{"formula": "rocksalt BaTe", "sg": "Fm-3m, cubic", "xc": "r2SCAN's bands fitted to HSE06's (with spin-orbit coupling)", "band gap of the bands used, in HSE06 with spin-orbit coupling [eV]": 2.01}
{"formula": "monoclinic Cu2SiS3", "xc": "r2SCAN's bands fitted to HSE06's (with spin-orbit coupling)", "band gap of the bands used, in HSE06 with spin-orbit coupling [eV]": 2.47}
{"formula": "AgCuCdSiTe4", "sg": "I-4, tetragonal", "xc": "r2SCAN's bands fitted to HSE06's (with spin-orbit coupling)", "band gap of the bands used, in HSE06 with spin-orbit coupling [eV]": 1.25}
{"formula": "stannite Cu2ZnSiS4", "xc": "r2SCAN's bands fitted to HSE06's (with spin-orbit coupling)", "band gap of the bands used, in HSE06 with spin-orbit coupling [eV]": 2.54}